Computed values

TcCoI6 (space group R3, No. 146) by r2SCAN+U+rVV10 → calculated density 5.52 g/cm3, energy above the convex hull of competing phases -14 meV atom⁻¹
ReCr2VB4 (space group Imm2, No. 44) by GGA-PBE → E_f -0.5 eV atom⁻¹
Mg8Dy (space group I4/mmm, No. 139) by GGA-PBE → volume per atom 24 Å^3/atom
Tl2Cs2IBr3 (space group R-3m, No. 166) by r2SCAN+rVV10 → E_f -1.4 eV atom⁻¹
Ag2NaCsTe2 (space group P-3m1, No. 164) by HSE → calculated minimum direct band gap 1.48 eV
ZnGdI5 (space group Cc, No. 9) by r2SCAN+rVV10 (remark: the magnetic order is undecided) → net spin moment 1.0 Bohr magnetons per atom
Cd2Al2Te5 (space group Imm2) by r²SCAN → volume per atom 34 Å^3/atom
Tl2CrO4 (space group Fddd) by GGA-PBE → calculated minimum direct band gap 2.08 eV
NaGeCl3 (space group P212121, No. 19) by r2SCAN+rVV10 → E_f -1.4 eV atom⁻¹
LiMnGa2O5 (space group C2/m), double counting: following, kelvin: 600 by PBEsol+DMFT at 600 K → relative DMFT spectral weight of the magnetic ions at the poorer gap edge (taken as 0 for no gap or a gap set by a wide band) 60 %, mean long-time local moment on manganese in dynamical mean-field theory 3.9 μ_B
Ba2AsI (space group R-3m) by GGA-PBE → calculated density 4.64 g/cm3, energy above the convex hull of competing phases -127 meV atom⁻¹, cohesive energy Ec 3.52 eV atom⁻¹
ZrIn2Br6 (space group P4/mnc, No. 128) by GGA-PBE → volume per atom 35 Å^3/atom
KNaNi2O4 (space group Cmcm) by r2SCAN+U → largest atom-resolved magnetic moment 1.01 μ_B, μ_0M_s 0.00 T, energetic preference for ferromagnetism over the lowest-lying alternative ordering -5 meV per magnetic atom
InNiY (space group P-62m, No. 189) by r²SCAN → net spin moment 0.0 Bohr magnetons per atom
TaInO4 (space group Pnc2, No. 30) by r2SCANh → net spin moment 0.0 Bohr magnetons per atom
Ga3Co3Hf3H2 (space group P-62m, No. 189) by r²SCAN → net spin moment 0.1 Bohr magnetons per atom